DFT results

[DFT (r2SCAN)] monoclinic zirconia, F interstitial neighboring a Ga substitutional on Zr, charge state -2, at the O site coordinated by 3 Zr at 2.05–2.16 Å (remark: such values missed their lab check): defect-induced change in the 1s binding energy of one oxygen atom 3.2 Å from the center of the defect (initial-state model, relative to the perfect crystal) = -0.49 eV, defect-induced change in the 1s binding energy of one oxygen atom 3.3 Å from the center of the defect (initial-state model, relative to the perfect crystal) = -0.37 eV, defect-induced change in the 1s binding energy of one oxygen atom 3.5 Å from the center of the defect (initial-state model, relative to the perfect crystal) = -0.49 eV, oxygen 1s initial-state core-level shift (CLS) in binding energy with respect to the pristine crystal, for the one atom with the lower value among 2 inequivalent types 3.8 Å from the center of the defect = -0.62 eV, O 1s BE shift vs. defect-free bulk in the initial-state approximation (single atom 3.8 Å from the defect centre, higher-valued of 2 environments at this distance) = -0.15 eV, defect-induced change in the 1s binding energy of one oxygen atom 4.0 Å from the center of the defect (initial-state model, relative to the perfect crystal) = -0.50 eV
[DFT (r2SCAN)] α-Al2O3 [R-3c], Cl on O's site next to Ga on Al's site, charge -1 (remark: such values missed their lab check): initial-state O 1s core-level binding-energy shift relative to the perfect crystal, averaged over 2 atoms 3.9 Å from the defect center = -0.27 eV, defect-induced change in the 1s binding energy of one oxygen atom 4.1 Å from the center of the defect (initial-state model, relative to the perfect crystal) = -0.14 eV, defect-induced change in the 1s binding energy of one oxygen atom 4.3 Å from the center of the defect (initial-state model, relative to the perfect crystal) = -0.81 eV, defect-induced change in the 1s binding energy of one oxygen atom 5.0 Å from the center of the defect (initial-state model, relative to the perfect crystal) = -0.82 eV
[DFT (r2SCAN)] m-hafnium oxide, Zr substitutional on Hf neighboring a La substitutional on Hf, q = -1 (remark: such values missed their lab check): defect-induced change in the 1s binding energy of one oxygen atom 0.8 Å from the center of the defect (initial-state model, relative to the perfect crystal) = -0.52 eV, defect-induced change in the 1s binding energy of one oxygen atom 2.4 Å from the center of the defect (initial-state model, relative to the perfect crystal) = -0.19 eV, initial-state O 1s core-level binding-energy shift relative to the perfect crystal, averaged over 2 atoms 2.5 Å from the defect center = -0.47 eV, defect-induced change in the 1s binding energy of one oxygen atom 2.9 Å from the center of the defect (initial-state model, relative to the perfect crystal) = -0.14 eV, oxygen 1s initial-state core-level shift (CLS) in binding energy with respect to the pristine crystal, for the one atom with the lower value among 2 inequivalent types 3.0 Å from the center of the defect = -0.26 eV, O 1s BE shift vs. defect-free bulk in the initial-state approximation (single atom 3.0 Å from the defect centre, higher-valued of 2 environments at this distance) = -0.20 eV
[DFT (r2SCAN)] ordered Hf0.5Zr0.5O2 [Pc], La substitutional on Zr neighboring an Al substitutional on Hf, polar o-phase, (001) planes stacked Hf/Zr/Hf/Zr, q = -2 (remark: such values missed their lab check): defect-induced change in the 1s binding energy of one oxygen atom 4.3 Å from the center of the defect (initial-state model, relative to the perfect crystal) = -0.48 eV